compound; case; functional; remark; nuclear quadrupole coupling constant C_Q of ¹⁷O [MHz]
amorphous InGaZnO4 cooled from the melt at 3 K/ps; "O atom (bonded to 1 In, 1 Ga and 2 Zn; 2.78 Å from the defect) at an O vacancy holding one H (charge -1; as H on metal; the missing O was bonded to 3 Ga; nearest metals Ga at 1.9 Å, Ga at 2.4 Å, Ga at 2.5 Å, Ga at 2.7 Å and Zn at 3.4 Å)"; LAK on r2SCAN geometries; "such values missed their lab check; a learned potential made the glass; it may ionize in a larger cell; metals trap two of the electrons, and in HSE06 such forms are almost never as stable as charge +1"; -3.66